{"formula": "the reaction cyclo[CH(SiI2)CHCHCHCH]* → cyclo[CH(SiI)CHCHCHCH]* + I* on Co/Si-terminated CoSi(100)", "xc": "r2SCAN+rVV10//rev-vdW-DF2", "remark": "not checked against measurements; a bond is so stretched that an adsorbate may be little more than its pieces; the slab's lower magnetic state isn't used", "reaction energy at infinite separation of the adsorbed species [eV]": -0.06}
{"formula": "hydroxylated monoclinic HfO₂(1̄11) with 2.3×10¹⁴ cm⁻² terminal and 2.3×10¹⁴ cm⁻² bridging OH groups", "case": "reaction O-H* + Hf(MeCp)2Me(OMe) → O-Hf(MeCp)2(OMe)* + CH4 (first ligand exchange), 1.31 nm² cell", "xc": "r2SCAN+rVV10", "remark": "other bonds change too", "TS distance between the H and C atoms that become bonded [angstrom]": 1.46, "TS distance between the Hf and O atoms that become bonded [angstrom]": 2.10, "transition-state interatomic distance of the O–H bond broken in the reaction [angstrom]": 1.14, "transition-state interatomic distance of the Hf–C bond broken in the reaction [angstrom]": 2.64, "lower bound on ν‡ (imaginary mode, absolute value) [cm⁻¹]": 920}
{"formula": "free-standing (11-20) film of 3 cation layers cut from hexagonal (P-3m1) La2O3", "case": "indexed on a 3.9 × 3.9 × 6.1 Å cell, bare", "xc": "r2SCAN+rVV10", "remark": "not checked against measurements; the k-mesh can miss a band edge", "mean IE of the two faces [eV]": 4.27, "electron affinity averaged over both surfaces [eV]": 1.10, "theoretical band gap (counting any surface states) [eV]": 3.17}
{"formula": "amorphous multicomponent oxide with In, Ga and Zn cations in a mole ratio of 3:1:2", "case": "In atom (bonded to 6 O; 2.75 Å from the defect) at interstitial H (charge +1; as a hydroxyl; nearest metals In at 2.4 Å, In at 2.6 Å, In at 2.8 Å, In at 2.9 Å and In at 3.4 Å)", "xc": "r²SCAN", "remark": "such values missed their lab check, which had only other elements; a learned potential made the glass", "C_Q(¹¹⁵In) [MHz]": -291, "asymmetry ηQ of the quadrupole coupling tensor": 0.34}
{"formula": "the gas-phase dissociation FeOF2⁻ → FeOF + F⁻", "xc": "ωB97M-V//ωB97X-D3(BJ)", "remark": "not checked against measurements; the double hybrid and the other functionals disagree; a ground state's spin is unsure", "D(0 K) [eV]": 3.92}
{"formula": "H₂O + Ge(OH)(GeH₃)₂(SiH₃) reaction yielding Ge(OH)₂(GeH₃)₂ + SiH₄ in water", "case": "undissociated molecules at 1 mol/L in pure water, no explicit solvent", "xc": "r2SCAN-D4/SMD//B3LYP-D4", "remark": "checked against only a few measurements", "reaction free energy at 25 °C [kJ/mol]": -25.1}
{"formula": "bare NiO(100) surface", "case": "etch step HF(g) → HF (on 1 Ni) (HF splitting its H-F bond, starting over Ni and O), 1.38 nm² cell", "xc": "ωB97M-V//r2SCAN+rVV10", "remark": "not checked against measurements; no Hubbard U", "relative energy of the most energetically favourable product found for the same dissociation (separated reactants taken as zero, bonding possibly unlike that in the equation) [eV]": -0.64}
{"formula": "bare Mo(110)", "case": "GaCl3 adsorbed on a full inhibitor layer of aniline (bound by aniline → C6H6N* + ½ H2; 2.6 per nm²), less one molecule per cell,, 1.54 nm² cell, gas at 10 Pa", "xc": "transition-state theory on optB88-vdW//r2SCAN+rVV10", "remark": "not checked against measurements; with estimated vibrations", "log10 θeq of the intact molecule at 250 °C, neglecting reactions": 0.0}
{"formula": "HNMe2 adsorbed on bare RuAl(110)", "case": "coverage 1.00 per nm², intact", "xc": "r2SCAN+rVV10", "remark": "this method missed its lab check", "adsorption energy, defined as E(adsorbate/surface) − E(surface) − E(free adsorbate) [eV]": -1.41}
{"formula": "the reaction CH3CH* → CH3C* + H* on Ru(0001)", "xc": "rev-vdW-DF2", "remark": "not checked against measurements", "reaction energy at infinite separation of the adsorbed species [eV]": -0.73}
{"formula": "adsorbed layer of hydrogen atoms on the Si termination of C49-TiSi₂(021) (lattice constants a < c < b)", "case": "1.36 nm² cell", "xc": "optB88-vdW//rev-vdW-DF2", "remark": "not checked against measurements; the surface itself rearranges", "average formation energy per adsorbate at a coverage of 22.1 nm⁻², relative to gas-phase H₂ [eV]": -0.09, "average formation energy per adsorbate at a coverage of 23.6 nm⁻², relative to gas-phase H₂ [eV]": -0.07}
{"formula": "lone rhodium adatom on suspended monolayer 1H-MoS₂ with one Mo and three of its coordinating S atoms missing, cut from the upper surface", "xc": "rev-vdW-DF2 on r2SCAN+rVV10 geometries", "remark": "not checked against measurements; the top is a crossing of two electronic states; assumes that the spin changes freely; leaving the opening costs more", "Eb(top→bottom) through the sheet, referenced to the landing site [eV]": 0.12, "activation energy for passing through the sheet from below, starting from the landing site [eV]": 0.02}
{"formula": "zinc-blende Si₀.₅Ge₀.₅", "case": "Nb-on-Si substitution (NbSi), an ordered alloy, net spin 1 μB at charge 0 and 2 μB at charge -1", "xc": "HISS", "remark": "this method missed its lab check", "(0/-) defect level above the top of the valence band [eV]": 0.60, "(0/-) defect level below the bottom of the conduction band [eV]": 0.75}
{"formula": "Ca substituting for Pb at the 180° domain wall on (100) in tetragonal PbTiO₃", "case": "with a and b clamped to SrTiO3, charge 0, defect at (0, 0, 0) of the non-polar parent's cell, one defect per 65 Å² of wall, wall moving held flat", "xc": "HSE06 on r2SCAN+rVV10 geometries", "remark": "not checked against measurements; may not be converged with the cell's length", "activation energy of the single wall step that crosses the defect, taken in the easier direction [eV]": 0.401, "activation energy for the domain wall to step through the defect (harder direction) [eV]": 0.419, "maximum cumulative energy rise as the domain wall passes the defect, easier direction [eV]": 0.425, "overall activation energy for the domain wall to cross the defect, harder direction [eV]": 0.427, "domain-wall propagation barrier in the absence of the defect, at equal wall area [eV]": 0.402}
{"formula": "bare wurtzite ZnO(10-10)", "case": "ordered monolayer of the phosphonic acid C4H11O3P (R-PO(OH)2 → RPO3H* + H*, R = butyl, H* on a surface anion), 2.98 molecules per nm², 1 per cell", "xc": "rev-vdW-DF2", "tail gauche bond count [per cell]": 0, "⟨N_bonds⟩ (molecule–surface) [per molecule]": 2, "mean O_ads–Zn_surf bond length [angstrom]": 1.96}
{"formula": "(650) Ag surface", "sg": "Fm3̄m", "case": "unreconstructed, vicinal to (110)", "xc": "LDA on rescaled PBEsol geometries", "remark": "not checked against measurements", "WF [eV]": 4.55, "measured": "Ag (Fm-3m): work function = 4.6 eV (electrode layer, UPS)"}
{"formula": "MoF₆ on fluorinated β-phase Ga₂O₃(010) with terminal and bridging F densities of 2.9 and 8.7 nm⁻²", "case": "coverage 0.73 per nm², intact", "xc": "r2SCAN+rVV10", "remark": "the surface is metastable, as it has a lower form", "shortest adsorbate–surface F–Ga distance [angstrom]": 1.97, "shortest adsorbate–surface Mo–F distance [angstrom]": 2.02, "largest change in Mo-F bond length on adsorption [angstrom]": 0.196}
{"formula": "Al on the Hf sublattice paired with a missing O atom at the 180° ferroelectric domain wall on (100) in polar orthorhombic (Pca2₁) Hf₀.₅Zr₀.₅O₂", "case": "with the tetragonal pattern reversed and the polar layers in register, cations ordered in planes that alternate along c, charge +1, defect at (0, 0, 0) and (-0.25, -0.25, -0.25) of the non-polar parent's cell, 3-fold O site, one defect per 51 Å² of wall", "xc": "LDA on r2SCAN+rVV10 geometries", "remark": "not checked against measurements; the defect changes its form as the wall passes; the defect's form is only metastable; uncorrected for its images' field, which can attract the wall", "absolute energy difference between the two domains [eV]": 0.073}
{"formula": "amorphous In-Ga oxide (In:Ga = 1:1)", "case": "Ga atom (neighbours O at 1.90, 1.92, 1.94 and 1.97 Å; H at 1.68 Å; nearest metal Ga at 3.11 Å; 1.68 Å from the defect) at an O vacancy holding two H (charge 0; as two H on metals; the missing O was bonded to 1 In and 2 Ga; nearest metals Ga at 1.8 Å, In at 2.1 Å, Ga at 2.9 Å, Ga at 3.0 Å and Ga at 3.3 Å)", "xc": "LAK ΔSCF on r2SCAN geometries", "remark": "not checked against measurements; a learned potential made the glass; includes a lasting rearrangement of the glass", "Ga 2p BE shift vs. mean Ga BE of the defect-free film [eV]": -0.41}
{"formula": "alpha-Al2O3", "sg": "R-3c", "case": "interstitial Ir, net spin 0 μB at charge +1 and 1 μB at charge 0", "xc": "HSE06 + one-dimensional multiphonon theory", "remark": "one charge is never the lowest (negative U); from an extrapolated curve; depends on where the coupling is taken; such values missed their lab check badly, and real capture can be far faster", "σn(T = 300 K) for direct multiphonon capture of an electron at a defect of charge +1 [cm²]": 9.3e-14, "σn(T = 150 K) for direct multiphonon capture of an electron at a defect of charge +1 [cm²]": 1.5e-13, "σn(T = 450 K) for direct multiphonon capture of an electron at a defect of charge +1 [cm²]": 7.1e-14, "electron trapping coefficient at 300 K via direct multiphonon emission, trap charge state +1 prior to capture [cm³/s]": 1.8e-06, "Eσ for electron capture near 300 K, initial charge state q = +1 [eV]": -0.02}
{"formula": "non-crystalline Si₂N₂O", "case": "reaction Si-N + HBr → Si-Br + H-N of one molecule with one Si-N bond, at one 1.87 Å bond picked for a low product, with the attacked Si bonded to 1 O and 3 N, and the leaving N to 3 Si at angles of 89° and 153° to the bond", "xc": "r2SCAN+rVV10", "remark": "a learned potential made the glass", "zero-point correction ΔE_ZPE for the intact molecule adjacent to the bond before reaction (vs. isolated molecule and pristine glass) [eV]": 0.08, "zero-point energy (ZPE) contribution to the transition state energy, referenced to the isolated molecule and the empty glass [eV]": -0.01, "ΔE_ZPE for the reaction (starting from the free gas and the empty glass) [eV]": 0.19}
{"formula": "splitting of adsorbed H₂ into 2 hydrogen adatoms on the (111) surface of iridium precovered with 2.5 ethylcyclopentadienyl ligands per square nanometer", "case": "1.61 nm² cell", "xc": "rev-vdW-DF2", "remark": "this method missed its lab check on clean surfaces' barriers; the saddle is mainly another motion than the bond's breaking; the clean surface's cell may differ in width; the clean surface's value is doubtful", "transition-state destabilisation relative to the clean surface, both energies referenced to the gas (positive = less stable) [eV]": 0.33}
{"formula": "wurtzite AlN co-doped with Li (12.5% of cation sites) and Ta (12.5% of cation sites)", "case": "stress-free, one quasi-random Al36Li6Ta6N48 cell, single domain", "xc": "HSE06", "remark": "not checked against measurements", "33 component of the piezoelectric stress tensor e [C m⁻²]": 1.90, "31 component of the piezoelectric stress tensor e [C m⁻²]": -0.66, "15 component of the piezoelectric stress tensor e [C m⁻²]": -0.20, "effective e31 of a clamped film [C m⁻²]": -1.74}
{"formula": "3C-SiC:In (F-43m, [In] = 3.0×10²¹ cm⁻³, 6.25% of Si sites)", "case": "periodic array of neutral dopants, at the undoped r2SCAN lattice, no spin-orbit coupling", "xc": "TASK on r2SCAN geometries", "remark": "not checked against measurements", "impurity potential seen by holes 0.17 eV from EV at a crystal momentum transfer of 1.02 Å⁻¹ (rms matrix element × V_cell) [eV Å³]": 79}